Computed values

r2SCAN meta-GGA predicts that LaMnNiSi2 in No. 119 has a ⟨q_Bader⟩(La) of 1.49 e, a ⟨q_Bader⟩(Mn) of 0.42 e, a ⟨q_Bader⟩(Ni) of -0.44 e and a ⟨q_Bader⟩(Si) of -0.73 e.
r2SCAN meta-GGA predicts that NiPdAs in No. 129 has a ⟨q_Bader⟩(Ni) of 0.14 e, a ⟨q_Bader⟩(Pd) of -0.02 e and a ⟨q_Bader⟩(As) of -0.12 e.
r2SCAN meta-GGA predicts that ScNi4Zn8 in No. 139 has a ⟨q_Bader⟩(Sc) of 1.61 e, a ⟨q_Bader⟩(Ni) of -0.44 e and a ⟨q_Bader⟩(Zn) of 0.02 e.
r2SCAN+rVV10 predicts that Tl2CaInCl5 in No. 36 has a ⟨q_Bader⟩(Tl) of 0.73 e, a ⟨q_Bader⟩(Ca) of 1.60 e, a ⟨q_Bader⟩(In) of 0.77 e and a ⟨q_Bader⟩(Cl) of -0.76 e.
r2SCAN meta-GGA gives RhCuZn2 in No. 139 a ⟨q_Bader⟩(Rh) of -0.68 e, a ⟨q_Bader⟩(Cu) of 0.01 e and a ⟨q_Bader⟩(Zn) of 0.33 e.
r2SCAN+U+rVV10 predicts that Cu3(TeO3)2F2 in No. 12 has a ⟨q_Bader⟩(Cu) of 1.30 e, a ⟨q_Bader⟩(Te) of 2.35 e, a ⟨q_Bader⟩(O) of -1.17 e and a ⟨q_Bader⟩(F) of -0.78 e.
r2SCAN+rVV10 gives Y2AsTe in P63/mmc a ⟨q_Bader⟩(Y) of 1.72 e, a ⟨q_Bader⟩(As) of -2.02 e and a ⟨q_Bader⟩(Te) of -1.43 e.
r2SCAN meta-GGA gives Sr2LaSi6 in No. 191 a ⟨q_Bader⟩(Sr) of 1.32 e, a ⟨q_Bader⟩(La) of 1.40 e and a ⟨q_Bader⟩(Si) of -0.67 e.
r2SCAN meta-GGA predicts that La2Rh3CuSn4 in No. 115 has a ⟨q_Bader⟩(La) of 1.59 e, a ⟨q_Bader⟩(Rh) of -1.09 e, a ⟨q_Bader⟩(Cu) of -0.31 e and a ⟨q_Bader⟩(Sn) of 0.10 e.
r2SCAN+rVV10 gives C8H11N3O4Zn in No. 2 a ⟨q_Bader⟩(Zn) of 1.37 e, a ⟨q_Bader⟩(C) of 0.75 e, a ⟨q_Bader⟩(O) of -1.27 e, a ⟨q_Bader⟩(N) of -1.31 e and a ⟨q_Bader⟩(H) of 0.15 e.
r2SCAN meta-GGA gives Nb4GeC3 in No. 194 a ⟨q_Bader⟩(Nb) of 1.59 e, a ⟨q_Bader⟩(Ge) of -0.84 e and a ⟨q_Bader⟩(C) of -1.84 e.
r2SCAN meta-GGA predicts that Zn2Ga8Sn in No. 65 has a ⟨q_Bader⟩(Zn) of -0.03 e, a ⟨q_Bader⟩(Ga) of -0.02 e and a ⟨q_Bader⟩(Sn) of 0.20 e.
r2SCAN+U predicts that K4Cu3CdF12 in No. 229 has a ⟨q_Bader⟩(K) of 0.90 e, a ⟨q_Bader⟩(Cu) of 1.46 e, a ⟨q_Bader⟩(Cd) of 1.51 e and a ⟨q_Bader⟩(F) of -0.79 e.
r2SCAN meta-GGA gives CeOsP2 in R-3m a ⟨q_Bader⟩(Ce) of 1.58 e, a ⟨q_Bader⟩(Os) of -0.10 e and a ⟨q_Bader⟩(P) of -0.74 e.
r2SCAN meta-GGA predicts that Th3P4-type Nd3S4 has a ⟨q_Bader⟩(Nd) of 1.83 e and a ⟨q_Bader⟩(S) of -1.37 e.
r2SCAN meta-GGA gives Ti4NbN in No. 15 a ⟨q_Bader⟩(Ti) of 0.79 e, a ⟨q_Bader⟩(Nb) of -1.18 e and a ⟨q_Bader⟩(N) of -1.99 e.